[PBEsol] the Mo-terminated A15 Mo3Si(001) / 7 F atoms per nm² / Mo2Si-terminated A15 Mo3Si(001) junction, listed from the bottom up, close-packed rows parallel (remark: the same calculation in r2SCAN missed its lab check; an idealized interface; a lower structure may exist): W_sep at the weakest cut = 2.41 J/m²